First-principles data

| Crystal | Space group | System | Method | Remark | Result | experimental value |
|---|---|---|---|---|---|---|
| Bi3RuNb12O36 | P1 | (100) surface | DFT (r2SCAN) | perhaps lowered by a distortion | specific surface energy 0.75 J/m² | - |
| Cu₂ZnSiS₄ | Pc | - | DFT (r2SCAN) | - | high-frequency dielectric constant ε∞ (r2SCAN) 6.76 | - |
| Mo3Al2C | P4132 | - | r²SCAN+rVV10 | - | crystallographic density Dx 7.34 g/cm^3; formation energy with respect to competing phases 65 meV per atom; atomization energy per atom 5.74 eV atom⁻¹; DOS at the Fermi level 0.60 per eV per atom | - |
| Zr3N2 | R-3c | (11-20) surface | DFT (r2SCAN) | - | WF 3.32 eV | - |
| YRuO₃ (001) surface | Pnma | - | DFT (r2SCAN) | - | specific surface energy 1.68 J/m² | - |
| Ti₃Ir₂In₃ | P-62m | - | DFT (r2SCAN) | - | mean atomic volume 17.7 A^3/atom | - |
| Gd3Y3Fe23 | R3m | - | DFT (r2SCAN) | - | shear modulus μ 64 GPa; E 162 GPa | - |
| YRhO3 | Pnma | (120) surface | r²SCAN+rVV10 | - | specific surface energy 2.38 J/m² | - |
| K₂CuNbS₄ | Fddd | - | DFT (r2SCAN) | - | net magnetization 0.00 μB per atom | - |
| FeGeO3 clinopyroxene | C2/c | - | r²SCAN+U | - | incompressibility 125 GPa | FeGeO3 (phase not stated): bulk modulus = 90 GPa |
| FeAl₂O₄ | I4₁/amd | - | r²SCANh | - | maximum local magnetic moment 3.29 μ_B; magnetisation μ0M 0.00 T; ferromagnetic stabilization energy relative to the lowest competing magnetic order -19 meV per magnetic atom | - |
| In2V2O7 | Cm | - | HSEsol | - | net magnetization 0.18 μB per atom | - |
| ScAu₂In (211) surface | Fm-3m | - | DFT (r2SCAN) | - | WF 4.05 eV | - |
| Ru₄Rh₅ | R-3m | - | DFT (r2SCAN) | - | shear modulus μ 177 GPa; E 445 GPa | - |
| Li₂PtGe₂ | I4₁/amd | - | DFT (r2SCAN) | - | E_f -0.53 eV atom⁻¹ | - |
| Sr₈Pd₂₃MoO₃₂ | I-4m2 | - | DFT (r2SCAN) | - | shear modulus μ 69 GPa; E 183 GPa | - |
| Ca2Rh3Sn5 | Cmc21 | (061) surface | DFT (r2SCAN) | - | specific surface energy 0.93 J/m² | - |
| Cu₂MgGeTe₄ (001) surface | I-42m | another cut | r²SCAN+rVV10 | may be polar | specific surface energy 0.91 J/m² | - |
| Cu₂SiSe₃ | Cc | neutral selenium monovacancy | DFT (r2SCAN) | - | ΔM_tot per vacancy 0.00 μ_B | - |
| Cd₇PbSi₈As₄P₁₂ | P1 | - | r²SCANh | - | crystallographic density Dx 4.43 g/cm^3; formation energy with respect to competing phases 47 meV per atom | - |
| Cu₁₀Sn₃ (10-10) surface | P6₃/m | - | the study of adsorption in BEEF-vdW (on RPBE's structures) | - | BEEF-vdW error estimate for E_ads(H) 0.08 eV | - |
| HfZr (0001) surface | P-6m2 | - | DFT (LDA) | - | specific surface energy 1.90 J/m² | - |
| Sc₅ZrC₄ | C2/m | - | DFT (r2SCAN) | - | crystallographic density Dx 3.85 g/cm^3; formation energy with respect to competing phases 20 meV per atom; atomization energy per atom 6.29 eV atom⁻¹; DOS at the Fermi level 0.21 per eV per atom | - |
| Ba₁₆PrAg₈Sc₇O₃₂ | I4/mmm | - | DFT (r2SCAN) | - | crystallographic density Dx 5.68 g/cm^3; formation energy with respect to competing phases 27 meV per atom | - |
| ErNiIr (103) surface | Imma | no spin | DFT (r2SCAN) | - | WF 3.86 eV | - |
| TbTh₃ | Pm-3m | - | DFT (r2SCAN) | - | lowest E_f (antisite pair) -0.15 eV | - |
| InGaSeS | P-3m1 | - | vdW-DF3-opt2 | - | vacuum level offset ΔE_vac between the two sides of an isolated layer 0.48 eV | - |
| In₃₁RhTe₁₆S₃₂ | P1 | - | r²SCAN+rVV10 | - | shear modulus μ 13 GPa; E 31 GPa | - |
| LaCu₄Si₂ (151) surface | Cmmm | - | DFT (r2SCAN) | - | specific surface energy 1.37 J/m² | - |
| Sr₂ZnAsN | P2₁/m | - | the study of doping limits (r²SCAN, against HSE06's band edges) | - | CBM energy minus n-type Fermi-level pinning energy -0.09 eV; p-type doping limit above the VBM -0.10 eV | - |
| Rh2Ga5 | C2/c | (10-1) surface | DFT (r2SCAN) | - | specific surface energy 0.98 J/m² | - |
| FeGe2 | I4/mcm | - | revTPSS | - | net magnetization 0.00 μB per atom | - |